## wurtzite AlN in P6_3mc, hexagonal, Y_Al–V_N pair, charge -1, spin 1, about Cs symmetry, nucleus: Al with 3 N at 1.90 to 1.95 Å, 2.91 Å from the atom with the most spin, mean of 2 alike
DD-PBE0 on HSE06 geometries results
remark: the ground state is unsure
quadrupole coupling constant CQ(²⁷Al): -4.30 MHz
site spin magnetisation (Voronoi-cell integration): 0.269 electrons

## single magnesium atom on the (100) face of iridium
transition-state theory on RPBE with r2SCAN+rVV10's prefactor results
remark: the same calculation in r2SCAN+rVV10 missed its lab check on barriers
adatom hop rate per path along the easy diffusion direction at 25 °C: 410 s⁻¹
adatom hop rate per path along the easy diffusion direction at 100 °C: 44000 s⁻¹
adatom hop rate per path along the easy diffusion direction at 250 °C: 9e+06 s⁻¹
adatom hop rate per path along the easy diffusion direction at 400 °C: 1.7e+08 s⁻¹